First-principles data

| crystal | symmetry | case | functional | remark | energy of formation [eV] |
|---|---|---|---|---|---|
| Cu₃Al | P6₃/mmc | neutral Cu monovacancy, Al-rich limit, 24-atom supercell | HSE06 hybrid DFT | doubtful: it includes the strain energy of another functional's geometry | 0.77 |
| Al₂NP | Pmn2₁ | neutral N monovacancy, 32-atom cell, chemical potentials of the pure elements | DFT-LDA | doubtful: it includes the strain energy of another functional's geometry | 4.61 |